crystal	method	result
Si(111) with an overlayer of F	r2SCAN	ionisation potential 6.74 eV
zinc-blende SiC(111) with NC bound to its Si face (strain −1%)	r2SCAN	ionisation potential 10.3 eV; electron affinity 8.64 eV